DFT results

Within r²SCAN+rVV10, B49C16H35 glass (at.%, ρ = 1.921 g/cm³) (remark: a learned potential made the glass) is found to have an E-modulus of 180 GPa, a mean number of nearest neighbours of 5.22, an average bond length of 1.719 Å, a per-atom formation energy of 0.132 eV per atom and a hydrostatic stress (compression positive) of 7.5 GPa.
Si27C47H26 glass (at.%, ρ = 1.965 g/cm³) was studied in r²SCAN+rVV10 (remark: a learned potential made the glass), where its E-modulus equals 121 GPa, its average bond length equals 1.840 Å, its per-atom formation energy equals 0.184 eV per atom and its hydrostatic stress (compression positive) equals -2.9 GPa.
amorphous Si54N32B14 at 2.253 g/cm³ was studied in r²SCAN+rVV10 (remark: a learned potential made the glass), where its E-modulus equals 128 GPa, its average bond length equals 1.970 Å, its per-atom formation energy equals -0.393 eV per atom and its hydrostatic stress (compression positive) equals -3.0 GPa.
Within r²SCAN+rVV10, amorphous Si72N28 at 2.583 g/cm³ (remark: a learned potential made the glass) is found to have an E-modulus of 155 GPa, a mean number of nearest neighbours of 3.72, an average bond length of 2.082 Å, a per-atom formation energy of -0.317 eV per atom and a hydrostatic stress (compression positive) of 0.51 GPa.